Calculated properties

formula & space group & case & theory & remark & result \\
\hline
gaseous [In(NEt2)]2 & - & - & PBE0-D3(BJ) & - & dipole moment 0.07 D; orbital energy of the HOMO -4.82 eV; calculated HOMO-LUMO separation 3.45 eV; zero-point energy (ZPE) 723.5 kJ/mol; standard molar entropy at 298 K 579 J/(mol K); harmonic frequency of the strongest IR band 2940 cm^-1 \\
CH3CC on Ir(111) & - & - & RPBE//rev-vdW-DF2 & the same calculation in rev-vdW-DF2 missed its lab check & formation energy w.r.t. CH4(g) + H2(g) 3.76 eV \\
clean (0001) surface of ruthenium & - & N atom (bonded to 3 F, and to Ru of the surface) of intact adsorbed NF3, θ = 0.99 nm⁻² & r2SCAN ΔSCF on r2SCAN+rVV10 geometries & not checked against measurements; at best metastable, as a reacted form is lower & nitrogen 1s core-electron binding energy shift (ΔCEBE) from N bonded to 3 F in gaseous NF3, after addition of the work function of the surface without adsorbate -4.65 eV; initial-state component of the N 1s XPS chemical shift with respect to N coordinated by 3 F in gaseous NF3, after addition of the adsorbate-free substrate's work function 1.10 eV; screening contribution ΔE_scr to the N 1s XPS shift from N with 3 F nearest neighbours in NF3 vapour, after adding the surface's pre-adsorption work function -5.75 eV \\
InGaZnO4 in a low-density amorphous state at 5.24 g/cm³ & - & O atom (bonded to 2 In and 2 Ga; to 1 In and 2 Ga without the defect; 2.70 Å from the defect) at an O vacancy holding one H (charge -1; as H on metal; the missing O was bonded to 2 Ga and 1 Zn; nearest metals Zn at 1.5 Å, Ga at 1.7 Å, Ga at 2.1 Å, In at 3.3 Å and In at 3.8 Å) & LAK on r2SCAN geometries & such values missed their lab check; a learned potential made the glass; metals trap two of the electrons, and in HSE06 such forms are almost never as stable as charge +1 & ¹⁷O C_Q -2.81 MHz \\
tetragonal copper dialuminide & I4/mcm, tetragonal & vacancy-mediated Mg diffusion, substituting for Al, as a complex with a vacant Al site & optB86b-vdW on r2SCAN geometries & the same calculation in r2SCAN missed its lab check; an upper bound & E_a for diffusion at constant c_v 0.44 eV \\
the gas-phase ion-pair formation e⁻ + SbH2 → SbH⁺ + H⁻ + e⁻ & - & - & CCSD(T)//ωB97X-D3(BJ) & not checked against measurements & thermochemical reaction threshold ΔE(0 K) 10.48 eV \\
bare TiN(100) compared with a-Si3N4 terminated by 4.3 NH2 and 4.3 NH groups per nm² & - & initial uptake of (2,4-dimethylpentadienyl)(ethylcyclopentadienyl)ruthenium after the inhibitor aniline (100 Pa; a full layer wherever it stays), precursor pressure at the surface 10 Pa & transition-state theory on optB88-vdW//r2SCAN+rVV10 (no better than guessing on published processes) & r2SCAN+rVV10 missed its lab check on sticking probabilities; first steps on ideal surfaces, not a film's selectivity; one patch of a glass that a learned potential made; the slab has a lower form; this approach missed its lab check on selectivity; uptake on Si3N4 may be too low; uptake on TiN(100) is rough & lg of the uptake rate on TiN(100) relative to that on Si3N4, at 250 °C -40.3; lg of the uptake rate on TiN(100) relative to that on Si3N4, at 350 °C -34.8 \\
beta-silicon nitride & - & Si-site Nb (NbSi), defects of charge +1 at 1×10²⁰ cm⁻³, no scattering by free electrons or holes, mean over crystal directions & HSE06 (partly with r2SCAN force constants) + T-matrix and Boltzmann transport & the same calculation in r2SCAN missed its lab check on dopants that give free carriers; the defect's scattering is probably a little low; may not be converged in the phonon mesh; this method makes the pure crystal's conductivity far too high; a defect's relative effect may be much too large & loss of lattice thermal conductivity (LTC) at 300 K 63 % \\